According to DFT (PBE), AgPt (Pmmm, #47) (superlattice with a 3 + 3 repeat) has a D(E) averaged from about 0.4 eV below to about 0.4 eV above EF of 0.733 states/eV per atom. According to DFT (PBEsol), C2N2NbTaW2 (Pmm2, #25) (superlattice with a 3 + 3 repeat) has a D(E) averaged from about 0.4 eV below to about 0.4 eV above EF of 0.135 states/eV per atom. According to DFT-LDA, NbSSe (Cm) (remark: doubtful) has a D(E) averaged from about 0.4 eV below to about 0.4 eV above EF of 0.650 states/eV per atom. At the DFT (PBE) level, GeSiW (Cmmm, #65) shows a D(E) averaged from about 0.4 eV below to about 0.4 eV above EF of 0.215 states/eV per atom. According to DFT (PBEsol), W2HfTiO8 (Pmmm) (1 + 1 superlattice) has a D(E) averaged from about 0.4 eV below to about 0.4 eV above EF of 0.611 states/eV per atom. According to r2SCAN+SOC, Au2CuIn3PdSn (Pmm2, #25) (superlattice with a 3 + 3 repeat) has a D(E) averaged from about 0.4 eV below to about 0.4 eV above EF of 0.347 states/eV per atom. At the DFT-LDA level, CrV (Pm-3m, #221) (superlattice with a 1 + 1 repeat) shows a D(E) averaged from about 0.4 eV below to about 0.4 eV above EF of 0.831 states/eV per atom, a ħω_p (directional average) of 7.792 eV and a bulk resistivity × MFP, directional mean of 5.442 10⁻¹⁶ Ω m². At the DFT (PBE) level, GeSi7Ta2W2 (Pm, #6) (superlattice with a 2 + 2 repeat) shows a D(E) averaged from about 0.4 eV below to about 0.4 eV above EF of 0.237 states/eV per atom. At the r2SCAN meta-GGA level, AuBi4PdSn4 (P222_1, #17) (superlattice with a 2 + 2 repeat) shows a D(E) averaged from about 0.4 eV below to about 0.4 eV above EF of 0.443 states/eV per atom. According to AM05, AuInNiPd (P3m1, #156) (remark: doubtful) has a D(E) averaged from about 0.4 eV below to about 0.4 eV above EF of 0.864 states/eV per atom. At the DFT-LDA level, Mg3In3SiGe (Pm) (1 + 1 superlattice) shows a D(E) averaged from about 0.4 eV below to about 0.4 eV above EF of 0.373 states/eV per atom. According to r2SCAN meta-GGA, Ta2TiW2Zr (Pmna, #53) (superlattice with a 2 + 2 repeat) (remark: doubtful) has a D(E) averaged from about 0.4 eV below to about 0.4 eV above EF of 0.719 states/eV per atom. At the DFT (PBEsol) level, Au3Ir4Pd3 (Pmmm, #47) (superlattice with a 1 + 1 repeat) shows a D(E) averaged from about 0.4 eV below to about 0.4 eV above EF of 1.285 states/eV per atom. According to DFT (PBE), CaCoO2 (P4/mmm, #123) has a D(E) averaged from about 0.4 eV below to about 0.4 eV above EF of 0.683 states/eV per atom, a spin polarization ratio near the Fermi energy of -72.96 % and a largest atomic spin magnetic moment of 1.784 Bohr magnetons. At the DFT (PBE) level, A15 IrMo3 shows a D(E) averaged from about 0.4 eV below to about 0.4 eV above EF of 1.082 states/eV per atom. At the DFT-LDA level, Co2Ni2PdPt (P3m1, #156) (superlattice with a 2 + 2 repeat) shows a D(E) averaged from about 0.4 eV below to about 0.4 eV above EF of 1.280 states/eV per atom, a spin polarization ratio near the Fermi energy of -59.57 % and a largest atomic spin magnetic moment of 1.755 Bohr magnetons. According to optB88-vdW, La2Pt4AlGeSi2 (P21/m) (2 + 2 superlattice) has a D(E) averaged from about 0.4 eV below to about 0.4 eV above EF of 0.483 states/eV per atom. According to DFT (PBE), CN2Nb4 (I-4m2, #119) has a D(E) averaged from about 0.4 eV below to about 0.4 eV above EF of 0.453 states/eV per atom. At the r2SCAN meta-GGA level, hexagonal GeMnNi (P6_3/mmc, #194) shows a D(E) averaged from about 0.4 eV below to about 0.4 eV above EF of 0.539 states/eV per atom, a spin polarization ratio near the Fermi energy of -37.78 % and a largest atomic spin magnetic moment of 3.604 Bohr magnetons. According to DFT (PBEsol), CoFe2Ni2 (P4/n, #85) (superlattice with a 2 + 2 repeat) (remark: doubtful: the average over energy may be far from the value at the Fermi level itself, and can even change the other way) has a D(E) averaged from about 0.4 eV below to about 0.4 eV above EF of 1.165 states/eV per atom and a spin polarization ratio near the Fermi energy of -55.03 %. At the DFT (PBE) level, Co2IrPtSi4 (Pm, #6) (superlattice with a 1 + 1 repeat) shows a D(E) averaged from about 0.4 eV below to about 0.4 eV above EF of 0.347 states/eV per atom. At the DFT (PBEsol) level, CCrHfN (P3m1, #156) (remark: not the ground state) shows a D(E) averaged from about 0.4 eV below to about 0.4 eV above EF of 0.637 states/eV per atom, a spin polarization ratio near the Fermi energy of 48.94 % and a largest atomic spin magnetic moment of 1.495 Bohr magnetons. At the PBE+SOC level, NbMo3 (P4/mmm) shows a D(E) averaged from about 0.4 eV below to about 0.4 eV above EF of 0.560 states/eV per atom. According to PBE+D3(BJ), SSeTa (R3m, #160) (superlattice with a 4 + 4 repeat) has a D(E) averaged from about 0.4 eV below to about 0.4 eV above EF of 0.529 states/eV per atom. According to DFT (PBEsol), AlAsNSb (P3m1, #156) (remark: doubtful) has a D(E) averaged from about 0.4 eV below to about 0.4 eV above EF of 0.131 states/eV per atom. According to r2SCAN meta-GGA, Cd4PdPtZn2 (Pmm2, #25) (superlattice with a 2 + 2 repeat) has a D(E) averaged from about 0.4 eV below to about 0.4 eV above EF of 0.300 states/eV per atom. At the DFT (PBEsol) level, Al2As2Sc2TaV (Pm, #6) (superlattice with a 1 + 1 repeat) shows a D(E) averaged from about 0.4 eV below to about 0.4 eV above EF of 0.477 states/eV per atom. According to DFT (PBEsol), HfTiWMoSi4 (Pmm2) (1 + 1 superlattice) has a D(E) averaged from about 0.4 eV below to about 0.4 eV above EF of 0.458 states/eV per atom. At the LAK level, InScY (P3m1, #156) (superlattice with a 2 + 2 repeat) (remark: doubtful) shows a D(E) averaged from about 0.4 eV below to about 0.4 eV above EF of 0.976 states/eV per atom. According to AM05, CNNbTi (P3m1, #156) has a D(E) averaged from about 0.4 eV below to about 0.4 eV above EF of 0.300 states/eV per atom. At the PBE+D3(BJ) level, MoNbS4 (P-6m2, #187) (remark: doubtful) shows a D(E) averaged from about 0.4 eV below to about 0.4 eV above EF of 0.360 states/eV per atom. According to TPSS, C2GePb4Sn (P3m1, #156) (superlattice with a 1 + 1 repeat) has a D(E) averaged from about 0.4 eV below to about 0.4 eV above EF of 0.367 states/eV per atom.